DFT results

1. ScTi2Si2 (P4/mbm): PET-MAD-S 1.6 (machine-learned potential) volume 16 Å³/atom
2. CuGe2Sb3 (Cm, monoclinic): DFT (r2SCAN) density of states within about 0.4 eV of the Fermi level 0.162 states/eV per atom, highest zone-centre vibration of the computed cell 227.0 cm⁻¹
3. ruthenium gold oxide (RuAuO3) (Pmmm, orthorhombic): DFT (r2SCAN) density of states within about 0.2 eV of the Fermi level 0.336 states/eV per atom
4. aluminum niobium oxide (AlNbO4) (P21/c, monoclinic), at the lattice parameters of ScNbO4: MVS calculated band gap 2.2 eV
5. Zr6C3N2 (C2/m, monoclinic): AM05 density of states within about 0.4 eV of the Fermi level 0.310 states/eV per atom
6. SbNO (Cc), +1% biaxial strain in the (001) plane: DFT (r2SCAN) energy relative to the unstrained cell 0.371 meV/atom, mean in-plane stress, positive in tension 0.306 GPa
7. copper lithium iodide (Cu4LiI5) (R-3m, rhombohedral): hybrid DFT (HSE06) calculated smallest direct gap 1.598 eV
8. intermetallic BaHfAu2Ga2 (Amm2, orthorhombic): DFT-PBEsol calculated band gap 0.0 eV